Calculated properties

optB88-vdW//rev-vdW-DF2 run on formation of cyclo[CH2CH2CHCHCH]* and H* from cyclo[CH2CH2CH2CHCH]* on the Mo(111) facet (remark: not checked against measurements) finished: ΔE_rxn (species adsorbed separately) = -0.19 eV
r²SCAN on r²SCAN+rVV10 geometries run on P2O5-SiO2 glass with an atomic ratio Si:P of 8:1 (model composition Si32P4O74), reaction P-O + H2O → P-OH + H-O of one molecule with one P-O bond, single typical site: bond length 1.59 Å, P under attack with 4 O neighbors, departing O with 2 P neighbors and a bond angle of 133° (remark: the same calculation in r2SCAN+rVV10 missed its lab check on reaction energies; the glass is a bond-switching model) finished: ΔE_r with respect to the isolated gas molecule and the empty glass host (exothermic if < 0) = 0.02 eV
rev-vdW-DF2//r²SCAN+rVV10 run on a-HfO2 with an OH site density of 6.7 sites/nm², reaction [C2H5O]* + Hf(NMe2)4 → NMe2* + [C2H5O]Hf(NMe2)3 (Hf(NMe2)4 = tetrakis(dimethylamido)hafnium) at a full inhibitor layer of ethanol (bound by EtOH + OH* → C2H5O* + H2O; 5.9 per nm²), 1.19 nm² surface unit cell (remark: not checked against measurements; one patch of a glass that a learned potential made) finished: reaction energy to the adsorbed products, relative to the separated reactants = -0.18 eV, ΔE_rxn (separated reactants → separated products) = 0.42 eV
rev-vdW-DF2//r²SCAN+rVV10 run on H-terminated Si(110) (one H per top-layer Si atom), reaction Si-H* + GeH4 → Si-GeH3* + H2, 1.25 nm² surface unit cell (remark: not checked against measurements) finished: reaction energy (from the separated reactants to the separated products, with the product in its lowest form found) = -0.24 eV
RPBE//rev-vdW-DF2 run on elementary step CH3Br* → CH3* + Br* over the silicon-terminated (021) facet of C49-phase TiSi2 (axis convention a < c < b) (remark: not checked against measurements) finished: ΔE_rxn (species adsorbed separately) = -1.96 eV
rev-vdW-DF2 run on Al(CH3)Br2* → Al(CH3)Br* + Br* on the Al-terminated Al3Ta(110) surface (remark: this method puts whole depositions too far uphill) finished: ΔE_rxn (species adsorbed separately) = 0.37 eV
RPBE//rev-vdW-DF2 run on Al(CH3CH(CH2)CH3)F2(ad) → Al(CH3CH(CH2)CH3)F(ad) + F(ad) (γ-TiAl(110) slab, Al termination) (remark: this method puts whole depositions too far uphill) finished: ΔE_rxn (species adsorbed separately) = 0.42 eV
optB88-vdW//rev-vdW-DF2 run on reaction WH2(Cp)* → WH2* + (Cp)* on W(110) (remark: this method puts whole depositions too far uphill) finished: ΔE_rxn (species adsorbed separately) = 0.16 eV
r²SCAN+rVV10//rev-vdW-DF2 run on surface reaction cyclo[CCHCHCHCH](a) → CHCHCHCHC(a) on the Rh(111) facet (remark: not checked against measurements; the slab's lower magnetic state isn't used) finished: ΔE_rxn (species adsorbed separately) = -0.67 eV
rev-vdW-DF2 run on elementary step *SiClN(C(CH3)(NCH(CH3)2))(CH(CH3)2) → *SiCl + *iPr-amd on the Si termination of NiSi2(111), iPr-amd: N,N'-diisopropylacetamidinate (remark: not checked against measurements) finished: ΔE_rxn (species adsorbed separately) = 0.07 eV
optB88-vdW//rev-vdW-DF2 run on surface reaction Ti(CH3)F3_ads + H_ads → TiF3_ads + CH4_ads on Al-terminated Al3Ti(110) (remark: this method puts whole depositions too far uphill) finished: ΔE_rxn (species adsorbed separately) = 0.12 eV
optB88-vdW//rev-vdW-DF2 run on reaction Ni(acac)* + H* → Ni* + Hacac* on Al/Ni-terminated NiAl(110), Hacac: acetylacetone (enol), acac: acetylacetonate (remark: this method puts whole depositions too far uphill) finished: ΔE_rxn (species adsorbed separately) = 1.14 eV
HSE06-D3(BJ)//r²SCAN+rVV10 run on otherwise clean Si(001)-2×1, with its top two layers of Ge, reaction H* + H* → H2(g) (recombinative desorption) at neighbouring atoms of two dimers in one row (Ge-H and Ge-H), surface cell area 2.36 nm² (remark: not checked against measurements; the reference surface relaxed to a lower form) finished: E_rxn to fully separated products = 0.90 eV, energy of reaction to the adsorbed products (desorption not included) = 0.78 eV, product desorption energy = 0.11 eV
rev-vdW-DF2//r²SCAN+rVV10 run on a-Al2O3 with an OH site density of 7.2 sites/nm², reaction C3H7Cl2Si* + H2 → C3H8Cl2Si + H* at a full inhibitor layer of trichloro(propyl)silane (bound by Si(nPr)Cl3 + H* → SiC3H7Cl2* + HCl; 2.7 per nm²), 1.11 nm² surface unit cell (remark: r2SCAN+rVV10 missed its lab check on layers' densities and losses; one patch of a glass that a learned potential made; other bonds change too; the slab has a lower form) finished: reaction energy to the adsorbed products, relative to the separated reactants = 1.26 eV, ΔE_rxn (separated reactants → separated products) = 2.01 eV, by-product desorption energy = 0.75 eV
r²SCAN+rVV10 run on amorphous Si2N2O surface terminated with 1.7 NH2, 3.4 OH and 3.4 NH groups per nm², reaction O-[C3H9Si]* + MoCl5 → O-MoCl4* + [C3H9Si]Cl at a full inhibitor layer of (dimethylamino)trimethylsilane (bound by SiMe3(NMe2) + H* → SiC3H9* + C2H7N; 2.5 per nm²), 1.18 nm² surface unit cell (remark: not checked against measurements; its edge-sharing tetrahedra may be unusually reactive; one patch of a glass that a learned potential made; the slab has a lower form) finished: ΔE_rxn (separated reactants → separated products) = -0.21 eV
HSE06-D3(BJ)//r²SCAN+rVV10 run on a-TiO2 with an OH site density of 4.1 sites/nm², reaction MoCl5 → MoCl4* + Cl* at a full inhibitor layer of butylphosphonic acid (bound by BuPO3H2 + OH* → PC4H10O3* + H2O; 3.4 per nm²), 1.46 nm² surface unit cell (remark: not checked against measurements; a product has no bond to the surface, and might desorb; a surface atom is drawn up, over an unknown barrier; one patch of a glass that a learned potential made) finished: reaction energy to the adsorbed products, relative to the separated reactants = -1.22 eV